Q: What does B3LYP-D4/C-PCM give for the first intermediate in the aqueous cleavage of the B-O bond of B(OH)2-OSi(OH)3 (a cluster model of borosilicate glass) by water (helped by H2PO4⁻) (3 further explicit waters, etchant at 1 mol/L, associative path; at this point: adduct)?
A: The r(B–O_leaving) is 1.447 Å.

Task: estimate the B3LYP-D4/C-PCM result for the third transition state in the aqueous cleavage of the B-O bond of B(OH)2-OSi(OH)3 (a cluster model of borosilicate glass) by acid hydrolysis with H3O⁺ (3 further explicit waters, etchant at 1 mol/L, associative path; at this point: B-O breaks and H transfer).
Answer: r(B–O_leaving) 1.924 Å and imaginary frequency (absolute value) 192 1/cm

Q: What does B3LYP-D4/C-PCM give for the first transition state in the aqueous cleavage of the B-O bond of B(OH)2-OSi(OH)3 (a cluster model of borosilicate glass) by water (helped by H3PO4) (3 further explicit waters, etchant at 1 mol/L, associative path; at this point: B-O forms)?
A: The r(B–O_leaving) is 1.406 Å, the imaginary frequency (absolute value) is 195 1/cm, the boron–oxygen separation along the forming bond is 2.071 Å and the angle between the incoming and leaving groups at the reaction center is 100 deg.

Q: What does B3LYP-D4/C-PCM give for the second transition state in the aqueous cleavage of the B-O bond of B(OH)2-OSi(OH)3 (a cluster model of borosilicate glass) by H2O2 (keeping its O-O bond) (3 further explicit waters, etchant at 1 mol/L, associative path; at this point: H transfer)?
A: The r(B–O_leaving) is 1.552 Å and the imaginary frequency (absolute value) is 594 1/cm.

Task: estimate the B3LYP-D4/C-PCM result for the second transition state in the aqueous cleavage of the B-O bond of B(OH)2-OPO(OH)2 (a cluster model of borophosphosilicate glass) by HF (3 further explicit waters, etchant at 1 mol/L, associative path; at this point: B-O breaks).
Answer: r(B–O_leaving) 2.127 Å and imaginary frequency (absolute value) 122 1/cm

Task: estimate the B3LYP-D4/C-PCM result for the second transition state in the aqueous cleavage of the B-O bond of B(OH)F-OSi(OH)3 (a cluster model of borosilicate glass) by water (3 further explicit waters, in pure water, associative path; at this point: H transfer).
Answer: r(B–O_leaving) 1.440 Å and imaginary frequency (absolute value) 584 1/cm

Task: estimate the B3LYP-D4/C-PCM result for the second intermediate in the aqueous cleavage of the B-O bond of B(OH)2-OSi(OH)3 (a cluster model of borosilicate glass) by water (helped by H2SO4) (3 further explicit waters, etchant at 1 mol/L, its parts already together, associative path; at this point: adduct).
Answer: r(B–O_leaving) 1.599 Å

Task: estimate the B3LYP-D4/C-PCM result for the first transition state in the aqueous cleavage of the B-O bond of B(OH)2-OSi(OH)3 (a cluster model of borosilicate glass) by water (helped by F⁻) (3 further explicit waters, etchant at 1 mol/L, associative path; at this point: B-O forms).
Answer: r(B–O_leaving) 1.398 Å, imaginary frequency (absolute value) 223 1/cm, boron–oxygen separation along the forming bond 1.999 Å and angle between the incoming and leaving groups at the reaction center 102 deg